solid Hf(C8H14NO2)2(OiPr)2 (C8H14NO2 has SMILES CCN(CC)C(=O)C=C(C)[O-]), molecular crystal, space group P21/c, 4 formula units per primitive cell, hypothetical packing copied from the Zr analogue
functional: rev-vdW-DF2
density: 1.566 g/cm³
lattice constant along the unique axis: 15.764 Å

amorphous indium gallium zinc oxide with an atomic ratio of In:Ga:Zn = 1:4:1, Ga atom (bonded to 4 O at 1.79 to 1.86 Å), non-defective cell, melt-quench realization 2
functional: LAK on r2SCAN geometries
remark: such values missed their lab check; a learned potential made the glass; the sign means little, as η is near 1
quadrupole coupling C_Q of ⁷¹Ga: -17.6 MHz

surface reaction N2H4(ads) + Cl(ads) → NH2NH(ads) + HCl(ads) on Cu(111)
functional: r2SCAN+rVV10//rev-vdW-DF2
remark: the same calculation in rev-vdW-DF2 missed its lab check; a lower minimum lies just before the saddle; the top lies below the separated reactants or products
activation barrier from the separately adsorbed reactants: 1.24 eV

a-InGaZnO4 obtained at a quenching rate of 270 K ps⁻¹, Ga atom (bonded to 4 O; 3.89 Å from the defect) at an O vacancy (charge 0; the missing O was bonded to 2 In and 1 Ga; nearest metals Ga at 1.6 Å, In at 1.7 Å, In at 2.5 Å, In at 3.5 Å and In at 3.5 Å)
functional: DFT (r2SCAN)
remark: not checked against measurements; a learned potential made the glass; with the core hole its sign may differ
initial-state Ga 1s binding-energy shift (relative to its element's mean in the defect-free film): 0.22 eV
initial-state Ga 1s binding-energy shift (relative to the same atom without the defect): 0.02 eV

surface reaction ZnCl2_ads → ZnCl_ads + Cl_ads on single-crystal Co(0001)
functional: RPBE//rev-vdW-DF2
remark: this method puts whole depositions too far uphill
reaction energy (each species adsorbed separately): -0.80 eV

HCl adsorbate on non-crystalline SiO2 with an areal density of 4.1 OH groups per nm², molecular adsorption, coverage 0.69 nm⁻²
functional: r2SCAN+rVV10
remark: one small patch, and a learned potential made the glass; the surface is metastable, as it has a lower form
shortest hydrogen bond (Cl-H···O, from the adsorbate's H to the acceptor): 1.63 Å
largest change in Cl-H bond length on adsorption: 0.062 Å

loss of one Cl atom from adsorbed Al(C2H5)Cl to the Al/Co-terminated CoAl(110) surface, leaving Al(C2H5)* and Cl*
functional: RPBE//rev-vdW-DF2
activation barrier from the adsorbed reactant: 0.15 eV

reaction Ir(acac)(CO)2(g) + 27/2 H2O2(g) → Ir(s) + 7 CO2(g) + 17 H2O(g), acac: acetylacetonate
functional: CCSD(T) with measured sublimation enthalpies
reaction enthalpy at 298 K: -45.19 eV

wurtzite AlN with Lu on 33.3% of the cation sites, (0001) film at +2% biaxial strain, one quasi-random Al32Lu16N48 cell
functional: DFT-PBEsol
remark: the same calculation in r2SCAN+rVV10 missed its lab check
electromechanical coupling kt²: 26.5 %

perovskite SrTiO3 with 1 Hf for Ti in 4 formula units, (111) film clamped to the lattice of SrRuO3, space group P1, pseudocubic axes a ≤ b ≤ c
functional: DFT-PBEsol
remark: the same calculation in r2SCAN+rVV10 missed its lab check; for one orientation of the dopants; the cell is polar, so this may be a frozen ferroelectric's response; r2SCAN+rVV10 missed a lab check of how strain shifts anatase's soft mode; omits the quantum motion that keeps real SrTiO3 non-polar
soft-mode frequency along a: 85 cm-1
soft-mode frequency along b: 88 cm-1
soft-mode frequency along c: 210 cm-1
soft-mode share of the ionic permittivity along a: 0.58
soft-mode share of the ionic permittivity along b: 0.51
soft-mode share of the ionic permittivity along c: 0.23

gas-phase dissociation InMeF → InMe + F
functional: PBE0-D3(BJ)//ωB97X-D3(BJ)
remark: not checked against measurements
bond dissociation energy at 0 K: 3.62 eV

gallium(III) nitride, sodium replacing gallium (NaGa), charge -1, spin 1/2, about Cs symmetry, nucleus: N with 4 Ga at 1.94 to 1.96 Å, 2.93 Å from the atom with the most spin, mean of 2 alike
functional: r2SCAN on HSE06 geometries
quadrupole coupling eQVzz/h of ¹⁴N: 0.16 MHz
net spin on the atom (in its Voronoi cell): 0.051 electrons